Simulation summary

compound & symmetry & method & remark & mixing energy relative to Ni4TiSi3 and Pt4TiSi3 in the Cmm2 structure [meV/atom] \\
\hline
NiPt3Si3Ti & Cmm2, #35 & PBEsol & doubtful: the cell and its end members may not have kept one structure & -6.744 \\